Calculated properties

| compound | space group | system | method | remark | result |
|---|---|---|---|---|---|
| Ir3Ti5 | P63/mcm | - | DFT-r2SCAN | - | electronic density of states near the Fermi level (within about 0.4 eV) 1.003 states/eV per atom |
| Sc4Sb2AsTe | P2/m | Ge substituting for As, 1 in 4 | SevenNet-l3i5 (machine-learned potential) | - | ΔE_sub 1.19 eV |
| Mo2NbSe4Te2 | - | neutral antisite Te on the Se sublattice (next to 2 Mo and 1 Nb) in a sheet, periodic cell with 27 atoms | DFT-HSE06 | - | electronic density of states near the Fermi level (within about 0.4 eV) 0.342 states/eV per atom |
| ordered Hf0.8Zr0.2Se2 | C2/m | - | rev-vdW-DF2 | - | directional harmonic mean hole mass ⟨1/mh*⟩⁻¹ 0.278 m0 |
| Ni4Ti7La | Imm2 | well-separated dopants | DFT (LDA) | - | electronic density of states near the Fermi level (within about 0.4 eV) 1.503 states/eV per atom |
| Hf2N2O | P21/m | (010) face, 6.8 Å thick | DFT-PBEsol | - | electron affinity 2.65 eV |
| HfTaAg | P4/nmm | (101) surface, 12.8 Å film | DFT-PBEsol | - | surface energy σ 2.19 J/m² |
| Ir4Mo11La | P1 | well-separated dopants | DFT-PBEsol | doubtful: the cells may differ in a second way, such as a distortion that only some of them made, so their differences needn't come from the stated change | electronic density of states near the Fermi level (within about 0.4 eV) 1.013 states/eV per atom; pair interaction energy (negative = attractive) -0.623 eV |
| W5Al2 | R-3m | - | HSEsol | - | calculated band gap Eg 0.00 eV |
| CdKAs | P4/nmm | (100) face, 4.5 Å thick | DFT-HSE06 | - | calculated band gap Eg 0.94 eV |
| NaMn3O6 | C2/m | (100) surface, 9.4 Å film | DFT-PBEsol | - | work function Φ 5.66 eV |
| ZnFr2Te2 | C2/c | I replacing Te, 1 of 12 replaced | DFT-r2SCAN | - | calculated largest energy gap near the Fermi level 2.106 eV; calculated gap between the highest occupied and lowest unoccupied levels 0.000 eV |
| RuMoGe | P-6m2 | (11-20) face, 6.3 Å thick | rev-vdW-DF2 | - | work function Φ 4.80 eV |
| AgLi2NaI4 | I-42m | (100) face, 16.5 Å thick | SG4 | - | E_vac − E_VBM 5.86 eV |
| K2AsOF5 | I4mm | - | SevenNet-l3i5 (machine-learned potential) | - | polycrystalline shear modulus in the Voigt-Reuss-Hill approximation 8.09 GPa; E_VRH 20.69 GPa; C11 26.18 GPa; C12 10.57 GPa; C13 10.61 GPa; C33 24.56 GPa |
| Ga2RhSr6 | P31m | In replacing Ga, 1 of 6 replaced | v2-sregTM | - | electronic density of states near the Fermi level (within about 0.4 eV) 0.754 states/eV per atom |
| MoV2Se6 | C2/m | - | rVV10 | - | volume 21.0 Å³/atom |
| ZnSc2Y | P4mm | - | DFT-HSE06 | - | electronic density of states near the Fermi level (within about 0.4 eV) 0.985 states/eV per atom |
| Ni4PdFe | C2/m | - | optPBE-vdW | - | net magnetization 0.91 μB/atom |
| Ga5IrHf | P4/mmm | neutral Hf interstitial, periodic cell with 28 atoms | DFT-r2SCAN | - | displacement d_max of the most displaced host atom 0.627 Å |
| MoSi2C3 | P63mc | neutral vacant C site (next to 4 Si), periodic cell with 48 atoms | DFT (LDA) | - | electronic density of states near the Fermi level (within about 0.4 eV) 0.340 states/eV per atom |
| ordered Sc0.2In0.8N | - | thin film exposing the (100) face, ~7 Å slab cut parallel to {310} of the cubic parent structure, with Y occupying the outermost In sites | DFT-HSE06 | - | calculated minimum vertical band gap 1.528 eV |
| AlIn2As3 | P63mc | Sn replacing In (site 1 of 2), 1 of 16 replaced | DFT-HSE06 | - | calculated gap between the highest occupied and lowest unoccupied levels 0.000 eV |
| Sr2YRh4Sb3 | P-4m2 | neutral Sr vacancy, 30-atom cell, from the pure elements | DFT-r2SCAN | - | formation energy 3.12 eV |